{"compound": "MoO2F2* → MoO2F* + F* on Mo(110) precovered with 10.7 Si/nm²", "system": "slab cell with a surface area of 1.12 nm²", "method": "harmonic transition-state theory on rev-vdW-DF2", "remark": "this method missed its lab check on clean surfaces' barriers; no saddle, as the path falls straight to the products; may be too fast, as any rise to the separated fragments isn't counted", "log10 of the probability of reaction per surface impingement from the gas at 300 °C": 0.0}
{"compound": "CH3OH(ads) → CH2OH(ads) + H(ads) on Ru(0001) at a PF3 precoverage of 2.9 nm⁻²", "system": "slab cell with a surface area of 1.02 nm²", "method": "harmonic transition-state theory on RPBE//rev-vdW-DF2", "remark": "any barrier to entering the layer is left out", "decadic logarithm of the reactive sticking coefficient at 300 °C in the absence of blocking by the layer": -10.1}